Calculations on D03 TaW3(211) surface with r2SCAN+rVV10 yield a surface energy γ of 4.0 J/m2. Calculations on Ac2HgS4 (space group C2/m) with r²SCAN yield an E_f of -1.9 eV per atom. Calculations on Y4SiSe3 (space group I4/mmm) with r²SCAN yield a shear elastic modulus of 51 GPa and an elastic modulus (E) of 125 GPa. Calculations on AgAlSnS4 (space group P4122) with HSE yield a calculated VBM–CBM gap of 1.8 eV. With r2SCAN+DMFT at 600 K with J = 1 eV and a fixed double counting, we obtain for FeIr2 (space group Immm) (j: 1.0, double counting: fixed, kelvin: 600) a magnetic-ion character at the poorer band edge in DMFT, set to 0 if gapless or if a wide band determines the gap of 0.00 %. Calculations on the (023) facet of Ti3O5 (trititanium pentoxide) (space group Cmcm) with r²SCAN yield a r²SCAN adsorption energy of CO of -0.777 eV. With r²SCAN, we obtain for Mg15MoSi16O48 (space group Cm) a ρ of 4.23 g/cm³, an E_hull (compound itself excluded from the hull) of 290 meV atom⁻¹ and a cohesion energy of 5.77 eV per atom. With r2SCAN+rVV10, we obtain for ZrMo2O8 (zirconium molybdate) (space group P-3m1) an energy cost of exfoliation per unit area (ΔE_exf) of 29.5 meV/Å² and an exfoliation energy without dispersion correction of 13.94 meV/Å². Calculations on Zr2Co (space group I4/mcm) with GGA-PBEsol yield a total magnetic moment per atom of 0.0 μB/atom. Calculations on Ho5SiS4 (space group I4/m) with RPBE yield a ΔE_N (RPBE) of -0.35 eV. With r2SCAN+U, we obtain for Sr4Mg4ZnCo3(PO4)8 (space group P1) a calculated band gap including spin-orbit coupling of 3.65 eV. Calculations on the (001) surface of LaTiN2 (space group P4/nmm) with the study of a molecule's splitting in DFT (r2SCAN, on a path from the gas that only a learned potential relaxed) (remark: on (001)) yield a H2O dissociation barrier starting from the gas-phase molecule at the r2SCAN level of 0.00 eV. With r2SCAN+U, we obtain for GaVO2 (space group C2/m) a bulk modulus K of 136 GPa. With r²SCAN, we obtain for rock-salt lead polonide an electron density-of-states effective mass of 0.31 m_e, a hole density-of-states effective mass of 0.56 m_e, a r²SCAN mean hole effective mass mh* of 0.16 m_e, a smallest splitting between the lowest and next conduction bands near the conduction band minimum of 0.73 eV, an effective electron mass mn* in the direction of lowest mass of 0.12 m_e and an electron effective mass in the heaviest direction of 0.12 m_e. Calculations on Sr3MoO6 (space group R-3) with r2SCAN+rVV10 yield a shear elastic modulus of 31 GPa and an elastic modulus (E) of 85 GPa. Calculations on pyrochlore gadolinium stannate(110) surface with r²SCAN yield a surface energy γ of 2.0 J/m2. Calculations on a neutral missing Co atom (v_{Co}) in Fe3Co6NiGa2 (space group P-3m1) (cobalt chemical potential at its upper limit) with r²SCAN yield a defect formation energy of 1.4 eV. With HSE, we obtain for ScSbO3 (space group R3m) a calculated direct band gap of 4.69 eV. Calculations on ScB3O6(031) surface (space group Ibam) with r²SCAN yield a surface energy γ of 0.8 J/m2. With r²SCAN, we obtain for CaCu5-type lanthanum pentanickel(11-21) surface (space group P6/mmm) a surface energy γ of 1.8 J/m2. Calculations on tetragonal diplatinum silicide with LDA yield a total magnetic moment per atom of 0.0 μB/atom. Calculations on Ca2ZnAsN (space group P4/mmm) with r²SCAN yield a bulk modulus K of 78 GPa. With r²SCAN, we obtain for L12 Pt3Ag (space group Pm-3m) a ρ of 18.42 g/cm³, an E_hull (compound itself excluded from the hull) of 44 meV atom⁻¹, a cohesion energy of 4.95 eV per atom and a DOS at EF of 0.81 per eV per atom. Calculations on WRu3 (space group Pm-3m) (without spin polarization) with r²SCAN yield a calculated VBM–CBM gap of 0.0 eV.